We ran DFT (r2SCAN) on cubic GeO₂ (space group Fm-3m) and found that its energy of formation is -1.03 eV/atom. In experiments on GeO2 (amorphous), the formation enthalpy is -128.3 kcal/mol (298 K, glass).
We ran SG4 on CaRhAl4Si2 (space group P4/mmm) and found that its density of states within about 0.2 eV of the Fermi level is 0.197 states/eV per atom.
When CsBeBrCl2 (space group Cc) (+2.4% uniaxial strain along [100], other dimensions held) is calculated with MVS, the theoretical smallest direct gap is 6.538 eV.
When tetragonal NbPt₂Cu (space group P4/mmm) is calculated with DFT (PBEsol), the lowest optical phonon at the zone centre (negative if imaginary) is 74.60 cm⁻¹.